LDA predicts that Pb2TeS in Imma (on the lattice of In2TeS) has a density of states within about 0.2 eV of the Fermi level of 0.287 states/eV per atom.

r²SCAN+rVV10 gives elemental sulfur in Pm-3m, cubic a density of states within about 0.2 eV of the Fermi level of 0.429 states/eV per atom.

LDA predicts that GeSiSb2Cl2 in Pmm2 (on the lattice of GeSiAs2Cl2) (remark: doubtful) has a density of states within about 0.2 eV of the Fermi level of 0.416 states/eV per atom.

GFN1-xTB (tight binding) gives SnSi4C3Ge2 in P3m1, trigonal a density of states within about 0.2 eV of the Fermi level of 0.163 states/eV per atom.

PBE predicts that Li4CoCuIn2 in R3m, rhombohedral has a density of states within about 0.2 eV of the Fermi level of 0.557 states/eV per atom, a spin polarisation near the Fermi level of -30.83 % and a largest spin moment on one atom of 0.588 μB.

PBE gives Pt2Cu in I4/mmm, tetragonal a density of states within about 0.2 eV of the Fermi level of 1.201 states/eV per atom and a mean Fermi velocity of 3.508 10⁵ m/s.

PBEsol predicts that Mn2NiCu in R3m, rhombohedral (+3.6% shear strain between [0001] and [11-20]) has a density of states within about 0.2 eV of the Fermi level of 1.230 states/eV per atom, a mean Fermi velocity of 2.433 10⁵ m/s, an energy relative to the unstrained cell of 3.518 meV/atom and a shear stress of 2.946 GPa.

r2SCAN gives BaNaP6 in Cm, monoclinic a density of states within about 0.2 eV of the Fermi level of 0.181 states/eV per atom.